DFT results

Calculations on HfTaNbC3 [P3m1] (uniaxial [0001] strain of -3%) with PBEsol yield a density of states within about 0.2 eV of the Fermi level of 0.264 states/eV per atom.
With MS2, we obtain for PbSiCSn [P3m1] (remark: doubtful: it includes the strain energy of another functional's geometry) an energy of formation of 0.70 eV/atom.